Computed values

Calculations on a Ga atom (bonded to 6 O; to 5 O without the defect; 3.49 Å from the defect) at an O vacancy (charge 0; the missing O was bonded to 1 Ga and 2 Zn; nearest metals Ga at 1.4 Å, Zn at 1.6 Å, Zn at 2.2 Å, Ga at 3.1 Å and Ga at 3.5 Å) in amorphous Ga-Zn mixed oxide with a molar Ga-to-Zn ratio of 1:1 with r2SCAN (remark: such values missed their lab check; a learned potential made the glass) yield a quadrupole coupling C_Q of ⁷¹Ga of -17.7 MHz and a field-gradient asymmetry η of 0.29.
Calculations on Al(CH3CH(CH2)CH3)2F → Al(CH3CH(CH2)CH3)2 + F (all species adsorbed, Al3Ti(110), Al termination) with harmonic transition-state theory on r2SCAN+rVV10//rev-vdW-DF2 (remark: the same calculation in rev-vdW-DF2 missed its lab check on barriers; only an estimate, as no saddle converged) yield a log10 of the forward rate constant in s⁻¹ (200 °C) of 6.8, a log10 of the forward rate constant in s⁻¹ (300 °C) of 7.9, a log10 of the forward rate constant in s⁻¹ (400 °C) of 8.7, a log10 of the backward rate constant in s⁻¹ (300 °C, per site at unit coverages) of 11.1 and a log10 of the reaction probability per collision from the gas (300 °C) of 0.0.
Calculations on diffusion of the O vacancy along the (01-12) twin boundary in corundum Al2O3 (charge state 0) with r2SCAN (remark: not checked against measurements; not relaxed in its magnetic state; a lower path may exist) yield a migration barrier (along [2-1-10]) of 3.72 eV, a migration barrier in the easiest direction minus the bulk's of -0.91 eV and a migration barrier in the easiest direction minus the bulk's, plus the segregation energy of -1.03 eV.
Calculations on Au_{Si}-H_{i} in diamond cubic Si (charge -1, spin 1/2, about C1 symmetry, nucleus: H with 1 Au at 1.62 Å, part of the defect, 2.62 Å from the atom with the most spin) with DD-PBE0 on HSE06 geometries yield an isotropic ¹H hyperfine coupling a of -8.38 MHz, an axial ¹H hyperfine coupling b (A∥ = a + 2b) of -1.59 MHz and a net spin on the atom (in its Voronoi cell) of 0.020 electrons.
With vdW-DF2, we obtain for 1-dimethylamino-2-propanol adsorbed on bare Cu(111) (coverage 1.14 per nm², intact) (remark: the same calculation in r2SCAN+rVV10 missed its lab check) an adsorption energy (negative if bound) of -0.57 eV.
Calculations on O diffusion along the Σ3(112)[1-10] symmetric tilt GB in fcc Al with PBEsol (remark: the same calculation in r2SCAN missed its lab check) yield an activation energy including any defect formation (along [1-10]) of 0.39 eV, an activation energy including any defect formation (along [11-1]) of 0.93 eV, an activation energy in the easiest direction minus the bulk's of -0.65 eV and an activation energy in the easiest direction minus the bulk's, plus the segregation energy of -0.74 eV.
Calculations on the gas-phase dissociative ionization e⁻ + BHEt2 → BEt2⁺ + H + 2 e⁻ with PBE0-D3(BJ)//ωB97X-D3(BJ) (remark: not checked against measurements) yield a thermochemical threshold energy at 0 K of 10.13 eV.
With r2SCAN+rVV10, we obtain for wurtzite Al0.67Sc0.33N with La on 8.33% of the cation sites ((0001) film at 0% biaxial strain, one quasi-random Al28Sc16La4N48 cell, single domain) (remark: this method missed its lab check) a piezoelectric constant d33,f of a clamped film (along its normal) of 11.22 pm/V.